First-principles data

optB88-vdW run on TaMo2Ni in R-3m finished: D(E) averaged from about 0.2 eV below to about 0.2 eV above EF = 0.943 states/eV per atom, ⟨vF⟩ = 3.983 10⁵ m/s
HSE06 run on CdO in Pm-3m finished: D(E) averaged from about 0.2 eV below to about 0.2 eV above EF = 0.175 states/eV per atom, ⟨vF⟩ = 1.414 10⁵ m/s
WC run on Cd8GaSi in No. 1 (remark: doubtful) finished: D(E) averaged from about 0.2 eV below to about 0.2 eV above EF = 0.294 states/eV per atom
HSE12s run on TaRhAu in No. 107 finished: D(E) averaged from about 0.2 eV below to about 0.2 eV above EF = 0.436 states/eV per atom, ⟨vF⟩ = 4.551 10⁵ m/s
r²SCAN run on Cr5Ru3 in No. 65, in the unit cell of Cr5Fe3 finished: D(E) averaged from about 0.2 eV below to about 0.2 eV above EF = 1.081 states/eV per atom, modulus of rigidity (Hill average) = 101.1 GPa, VRH-averaged elastic modulus E = 272.5 GPa, isotropic Poisson ratio (VRH) = 0.347, longitudinal wave velocity of the polycrystalline aggregate = 6.744 km s⁻¹, aggregate shear-wave velocity VS = 3.263 km s⁻¹
r2SCAN+D3(BJ) run on ZnBi2 in P6/mmm finished: D(E) averaged from about 0.2 eV below to about 0.2 eV above EF = 0.475 states/eV per atom
r2SCAN+rVV10 run on ordered W0.5Mo0.5 in No. 35 finished: D(E) averaged from about 0.2 eV below to about 0.2 eV above EF = 0.503 states/eV per atom
mBEEF run on TaIrCo4 in No. 216 finished: D(E) averaged from about 0.2 eV below to about 0.2 eV above EF = 0.971 states/eV per atom, degree of spin polarisation around EF = -44.80 %, maximum spin magnetic moment on a single atom = 1.775 μB
HSE12s run on VCo2Si in No. 225 finished: D(E) averaged from about 0.2 eV below to about 0.2 eV above EF = 0.297 states/eV per atom, degree of spin polarisation around EF = 90.42 %, maximum spin magnetic moment on a single atom = 1.537 μB
r²SCAN run on Ag5Sn2 in No. 2, -0.8% equibiaxial strain in (010) finished: D(E) averaged from about 0.2 eV below to about 0.2 eV above EF = 0.311 states/eV per atom, strain-induced change in total energy = 0.649 meV/atom, avg. in-plane stress (+ = tension) = -0.642 GPa
MS1 run on Y3Fe2B2N3 in No. 139, opposite spins on successive (101) layers finished: D(E) averaged from about 0.2 eV below to about 0.2 eV above EF = 0.433 states/eV per atom, maximum spin magnetic moment on a single atom = 1.088 μB
HISS run on Sc5P4S in No. 139, 9 GPa finished: D(E) averaged from about 0.2 eV below to about 0.2 eV above EF = 0.136 states/eV per atom
HSE06 run on La2Pt2Pd2P3 in No. 119 finished: D(E) averaged from about 0.2 eV below to about 0.2 eV above EF = 0.189 states/eV per atom
HSE06 run on CoRuCuAl2 in P4mm, +5.4% shear strain between [001] and [100] finished: D(E) averaged from about 0.2 eV below to about 0.2 eV above EF = 0.482 states/eV per atom
GW (G0W0 from PBEsol) run on ScV2 in No. 191, +1% equibiaxial strain in (0001) finished: D(E) averaged from about 0.2 eV below to about 0.2 eV above EF = 0.952 states/eV per atom, ⟨vF⟩ = 2.580 10⁵ m/s
LDA run on MnCoNi2 in No. 12 finished: D(E) averaged from about 0.2 eV below to about 0.2 eV above EF = 1.554 states/eV per atom, ⟨vF⟩ = 2.170 10⁵ m/s, degree of spin polarisation around EF = -19.84 %, maximum spin magnetic moment on a single atom = 0.567 μB
LDA run on Hf3Fe in No. 63 finished: D(E) averaged from about 0.2 eV below to about 0.2 eV above EF = 1.114 states/eV per atom
rSCAN run on V2TiSi2C5 in No. 156, +1% equibiaxial strain in (0001) (remark: doubtful: the average over energy may be far from the value at the Fermi level itself, and can even change the other way) finished: D(E) averaged from about 0.2 eV below to about 0.2 eV above EF = 0.415 states/eV per atom
mBEEF run on CrMn3Ni2 in No. 38, 12 GPa finished: D(E) averaged from about 0.2 eV below to about 0.2 eV above EF = 1.195 states/eV per atom
r²SCAN run on ZrRuZn5 in P4/mmm finished: D(E) averaged from about 0.2 eV below to about 0.2 eV above EF = 0.621 states/eV per atom
EV93 run on EuAu in Cmcm finished: D(E) averaged from about 0.2 eV below to about 0.2 eV above EF = 1.153 states/eV per atom, ⟨vF⟩ = 2.529 10⁵ m/s, degree of spin polarisation around EF = 60.03 %, maximum spin magnetic moment on a single atom = 6.642 μB
r²SCAN run on Pt3AgCd2 in No. 123, in the unit cell of Pt3AgZn2 finished: D(E) averaged from about 0.2 eV below to about 0.2 eV above EF = 0.274 states/eV per atom
LDA run on HfTa in Pm-3m, -0.75% biaxial strain in the (001) plane finished: D(E) averaged from about 0.2 eV below to about 0.2 eV above EF = 1.707 states/eV per atom, ⟨vF⟩ = 4.666 10⁵ m/s, strain-induced change in total energy = 0.931 meV/atom, avg. in-plane stress (+ = tension) = -0.918 GPa
PBEsol run on Co4Pd3Ni3 in P3m1, +2% uniaxial strain along [11-20] finished: D(E) averaged from about 0.2 eV below to about 0.2 eV above EF = 1.157 states/eV per atom, degree of spin polarisation around EF = -68.49 %, maximum spin magnetic moment on a single atom = 1.891 μB, strain-induced change in total energy = 3.474 meV/atom, uniaxial stress (tension positive) = 4.392 GPa